Calculated properties

monoclinic ZrO2 in P21/c, Ga(Zr)–N(O) complex, charge +3, spin 1/2, on the O site with 3 Zr at a mean 2.09 Å, about C1 symmetry, nucleus: Zr with 6 O at 2.00 to 2.29 Å and 1 N at 2.79 Å, 2.79 Å from the atom with the most spin by HSE06 (remark: the isotropic part lacks core polarization) => axial ⁹¹Zr hyperfine coupling b (A∥ = a + 2b) -2.12 MHz
HfZrO4 in Pc, Mg on Hf's site next to Y on Hf's site, polar orthorhombic phase, Hf and Zr in alternate (001) planes, charge 0, spin 1/2, about C1 symmetry, nucleus: Zr with 7 O at 2.06 to 2.27 Å, 2.1 Å from the atom with the most spin by PBEsol on HSE06 geometries (remark: a lower, rearranged state exists; the isotropic part lacks core polarization) => axial ⁹¹Zr hyperfine coupling b (A∥ = a + 2b) -0.56 MHz